DFT results

r²SCAN+rVV10 shifted to the HSE06 gap predicts that TlRhF6 (thallium rhodium fluoride) [C2/m] has a n_∞ of 1.90, a clamped-ion dielectric permittivity ε(∞) of 3.61, a real refractive index (589 nm) of 2.02, a long-wavelength birefringence of 0.408, an optical anisotropy Δn (589 nm) of 0.565 and a direct optical absorption onset E_onset at 1 μm⁻¹ of 2.88 eV. r²SCAN+rVV10 shifted to the HSE06 gap predicts that HgCdS2 (mercury cadmium sulfide) [Pmn21] has a n_∞ of 2.55, a clamped-ion dielectric permittivity ε(∞) of 6.51, a real refractive index (589 nm) of 2.65, a long-wavelength birefringence of 0.023, an optical anisotropy Δn (589 nm) of 0.047 and a direct optical absorption onset E_onset at 1 μm⁻¹ of 1.29 eV.